Calculated properties

HSE06@PBE predicts that a sheet of BiSbTe3 (+3.2% biaxial strain in its plane) has an electron affinity (EA) of 4.55 eV.
PBEsol predicts that Al2Cu [I4/mmm, No. 139] has a density of electronic states g(E) within roughly 0.2 eV on either side of the Fermi level of 0.364 states/eV per atom and an average Fermi velocity of 11.43 10⁵ m/s.
PW91 predicts that CoAg3 [Pmm2] (+3% uniaxial strain along [100]) has a net magnetic moment μ of 0.42 μB/atom.
r2SCAN+rVV10 gives RuZrGe2Si2 [C2, No. 5] a ΔH_f of -0.25 eV per atom.
PBEsol predicts that GaAlSb2 [R3m] (+2.25% shear strain between [1-100] and [11-20]) (remark: without LO-TO splitting) has a highest phonon wavenumber at q = 0 (without LO–TO splitting) of 317 1/cm.
rev-vdW-DF2 gives GeSb2S2Te2 [R-3m] (remark: doubtful) a density of electronic states g(E) within roughly 0.2 eV on either side of the Fermi level of 0.042 states/eV per atom.
WC predicts that TiSiC2 [R3m, No. 160] ((0001)-plane biaxial strain: -1%) has a calculated energy band gap of 1.20 eV.
r²SCAN gives Al2YSi2 [P-3m1, No. 164] (at p = 8 GPa) a softest optical mode frequency at q = 0 (negative if unstable) of 169.3 1/cm.
PBEsol gives AlCrW2N2 [P4mm, No. 99] ((001)-plane biaxial strain: -0.5%) a density of electronic states g(E) within roughly 0.2 eV on either side of the Fermi level of 0.596 states/eV per atom, a total energy per atom referenced to zero strain of 0.582 meV atom⁻¹ and a mean in-plane stress σ_∥ (positive = tensile) of -2.089 GPa.
PET-OMat-S (machine-learned potential) predicts that PbSi3CGe3 [R3m, No. 160] has an average volume per atom of 20.6 Å³ per atom.
r²SCAN gives BiLi6As [P4/mmm, No. 123] an average volume per atom of 16.6 Å³ per atom.
revPBE gives Ga3AlN4 [Cm] (Cm order with 42% unlike pairs) (remark: doubtful: it includes the strain energy of another functional's geometry) a configurational energy relative to the ordered Cm structure containing 33% unlike pairs of -2.163 meV atom⁻¹.